First-principles data

| Formula | Symmetry | Case | Functional | Electron work function [eV] |
|---|---|---|---|---|
| RaWF6 (radium tungsten fluoride) | R-3m, no. 166 | (11-20)-oriented surface, 11.4 Å film | N12 | 3.91 |
| L12 YPd3 | Pm-3m | (111) surface, 4.7 Å film | MS1 | 3.92 |
| SrMgAg | Pnma | (100) surface, 7.7 Å film | r2SCAN+D4 | 3.31 |
| Au4Cu5Zn | - | (100) film, about 13 Å thick (on the ordered crystal's own axes), with Pt for the outermost Au | DFT-PBEsol | 5.03 |
| Au3AgZn4 | R-3m | (11-20) surface, 4.4 Å film | DFT-r2SCAN | 4.55 |
| TiRu2Si (titanium ruthenium silicide) | Fm-3m, no. 225 | (110)-oriented surface, 14.7 Å film | DFT-HSE06 | 4.25 |
| Ag8Cu | - | (100) film, about 9 Å thick ({731} on the underlying cubic axes), with Au for the outermost Ag | DFT-HSE06 | 4.42 |
| intermetallic TiCr2 | - | slab cut parallel to the (10-10) plane, about 8 Å thick, with Mo for the outermost Cr | optPBE-vdW | 4.22 |